Calculated properties

PET-OMAD-S (machine-learned potential) gives In2GaAlAs3P (Cm) a Hill-averaged shear modulus GH of 30.34 GPa, a Young's modulus (Voigt–Reuss–Hill average) of 78.18 GPa, an E_mix (ref. In2GaAlAs4 and In2GaAlP4, both Cm) of 5.041 meV/atom, a Poisson's ratio (Voigt–Reuss–Hill average) of 0.289, an empirically predicted hardness HV of 4.581 GPa and a longitudinal wave speed cL in a polycrystal of 4.568 km s⁻¹.
LAK predicts that ZrTaWMoAl12 (Pmm2) (remark: doubtful: it includes the strain energy of another functional's geometry) has an E_mix (ref. Ta2WMoAl12 and Zr2WMoAl12, both Pmmm) of -7.290 meV/atom.
LDA predicts that RbCdCl3 (Pm-3m) has a theoretical E_gap of 1.63 eV.
PBE+D3(BJ) gives Ta substituting for Ti in TiSnS2Se2 (P3m1) (1 in 4) an energy of substitution of 0.82 eV.